Calculated properties

With r2SCAN, we obtain for Zn$_3$MgLa$_2$Ge$_4$ (space group No. 115) an electron occupation of the 4s subshell per germanium atom of 1.6, a Ge 4s-band center vs. E$_F$ (occupied states) of -9.07 eV, an electron occupation of the 4p subshell per germanium atom of 3.5 and a Ge 4p-band center vs. E$_F$ (occupied states) of -3.31 eV.